{"formula": "TiGeO4(100) surface", "sg": "C2/m, no. 12", "case": "14.0 Å thick film", "xc": "DFT (LDA)", "VBM depth below vacuum [eV]": 6.54}
{"formula": "Cu2SiS3(010) surface", "sg": "Fdd2, no. 43", "case": "11.0 Å thick film", "xc": "DFT-PBEsol", "conduction band minimum below the vacuum level [eV]": 4.64}
{"formula": "Au5Cu3", "sg": "Cmmm", "case": "Cd substituting for Au (site 1 of 3), 1 in 20", "xc": "DFT-HSE06", "ΔE_sub [eV]": -0.32}
{"formula": "Nb6WIr", "sg": "Amm2", "case": "neutral W-on-Ir antisite, 32-atom cell", "xc": "DFT-HSE06", "DOS within ~0.4 eV of EF [states/eV per atom]": 0.685}
{"formula": "TaSn2(11-20) surface", "sg": "P6222, no. 180", "case": "6.2 Å thick film", "xc": "DFT-PBEsol", "DOS within ~0.2 eV of EF [states/eV per atom]": 1.004}
{"formula": "MgCdZn8Te10", "sg": "P1, no. 1", "case": "neutral H interstitial defect (H_i), 40 atoms per supercell", "xc": "r²SCAN+D3(BJ)-ATM", "calculated electronic gap between occupied and empty levels [eV]": 0.000}
{"formula": "La8IrPt5", "sg": "I-4, no. 82", "xc": "r²SCAN+SOC", "DOS within ~0.4 eV of EF [states/eV per atom]": 0.819}
{"formula": "La2S3", "sg": "R-3c, no. 167", "observed": "La2S3 (phase not stated): formation enthalpy = -306.8 kcal/mol (298 K)", "xc": "DFT (LDA)", "formation enthalpy [eV atom⁻¹]": -2.21}
{"formula": "GaAl4B3P8", "sg": "Cm", "case": "neutral Ga interstitial, 32-atom cell, from the pure elements", "xc": "DFT-r2SCAN", "formation energy E_f [eV]": 3.34}
{"formula": "LaNi2Al5", "sg": "Immm, no. 71", "case": "Cu-for-Ni substitution (Cu_Ni), 1 out of 8", "xc": "DFT-PBEsol", "ΔE_sub [eV]": 0.82}
{"formula": "In2GaSb3(010) surface", "sg": "Imm2, no. 44", "case": "6.8 Å thick film", "xc": "DFT (LDA)", "VBM depth below vacuum [eV]": 4.63}
{"formula": "Y5Ge3", "sg": "P63/mcm, no. 193", "case": "Co-for-Ge substitution (Co_Ge), 8.33% Co substitution", "xc": "DFT-HSE06", "DOS within ~0.4 eV of EF [states/eV per atom]": 0.448}
{"formula": "BeZnS2(110) surface", "sg": "Pmn21, no. 31", "case": "9.7 Å thick film", "xc": "DFT-r2SCAN", "VBM depth below vacuum [eV]": 5.85}
{"formula": "HfVO4", "sg": "C2/m", "xc": "DFT-PBEsol", "Debye temperature from elastic constants [K]": 406.9}
{"formula": "ordered Si0.5Ge0.5N2", "sg": "P21/c, no. 14", "xc": "DFT-HSE06", "mixing enthalpy with respect to Pa-3 SiN2 and Pa-3 GeN2 [meV per atom]": 17.18}
{"formula": "Ba2SrRuSb2O6", "sg": "P-3m1, no. 164", "xc": "PBEsol+DMFT", "largest paramagnetic-state d-shell local moment at long times [μ_B]": 0.006, "instantaneous d-shell moment (maximum over sites) [μ_B]": 1.001, "quasiparticle mass renormalization": 1.034}
{"formula": "KLaS2", "sg": "R-3m, no. 166", "case": "Y-for-La substitution (Y_La), 1 out of 7", "xc": "DFT-HSE06", "ΔE_sub [eV]": 0.12}
{"formula": "MgBiS2Br", "sg": "C2/m", "case": "(100) surface, 12.6 Å film", "xc": "rMS-RPBEl", "VBM depth below vacuum [eV]": 5.30}
{"formula": "Fr2AsCl5", "sg": "I4mm, no. 107", "case": "S-for-Cl substitution (S_Cl) (site 2 of 2), 1 out of 20", "xc": "DFT-PBEsol", "total spin magnetic moment of the cell [μ_B]": 1, "maximum spin magnetic moment on a single atom [μ_B]": 0.207}
{"formula": "Ta2MoO6", "sg": "P42/mnm", "case": "(001) surface, 4.3 Å film", "xc": "DFT-r2SCAN", "surface energy γ [J/m2]": 2.33}
{"formula": "Mn2SbVO6", "sg": "P21/c, no. 14", "xc": "DFT-r2SCAN", "remark": "not the ground state", "calculated band gap Eg [eV]": 0.63}
{"formula": "1T-HfS2", "sg": "P-3m1", "case": "Mg substituting for Hf, 1 in 9", "observed": "undoped HfS2 (P-3m1): band gap = 1.96 eV", "xc": "optB86b-vdW+U", "calculated widest band gap in the vicinity of the Fermi level [eV]": 1.093, "calculated electronic gap between occupied and empty levels [eV]": 0.000}
{"formula": "YSc2Pt9", "sg": "P4/mmm, no. 123", "case": "Ta-for-Sc substitution (Ta_Sc), 1 out of 4", "xc": "DFT-r2SCAN", "ΔE_sub [eV]": 0.93}
{"formula": "MoCo3Al2(101) surface", "sg": "P4/mmm, no. 123", "case": "7.9 Å thick film", "xc": "DFT-HSE06", "calculated band gap Eg [eV]": 0.00}